Computed values

## tetragonal Cs4RuO4 (space group I4/m), (001) surface, 5.9 Å thick
DFT-r2SCAN results
remark: not the ground state
net moment: 0.22 μB/atom

## orthorhombic Co5Pt6Cu (space group Cmmm), (010) surface, 5.7 Å thick
DFT-r2SCAN results
net moment: 1.12 μB/atom

## hexagonal TiPdIn (space group P-62m), (10-10) surface, 17.6 Å thick
DFT-HSE06 results
net moment: 0.29 μB/atom

## tetragonal DyNi2P2 (space group I4/mmm)
DFT-PBEsol results
net moment: 0.93 μB/atom